Within HSE06 hybrid DFT, the point defect Cd(i)^{0} in monoclinic Cd5ZnS3Te3 in #8 (36-site supercell, all Δμ = 0 relative to the elemental phases) (remark: doubtful: it includes the strain energy of another functional's geometry) is found to have a formation enthalpy of 2.39 eV.
Within HSE06 hybrid DFT, the point defect Vac(Ag)^{0} (13-fold site) in monoclinic TiAg2Cu3Al4 in #8 (supercell size: 30 atoms) is found to have an electronic DOS in a window of about ±0.4 eV centered on the Fermi energy of 0.368 states/eV per atom.